DFT-r2SCAN run on near-interfacial V_O defect containing 2 added F atoms, a-SiO2 on a-InGaZnO4, 2.2 Å into the amorphous InGaZnO4 from interface 1 (remark: one site in one model; a lower structure may be missing; not checked against measurements) finished: binding energy (positive if bound) relative to 2 separate atoms of interstitial F 5.1 Å into the amorphous InGaZnO4 (Fermi level at the VBM of amorphous InGaZnO4) = 2.70 eV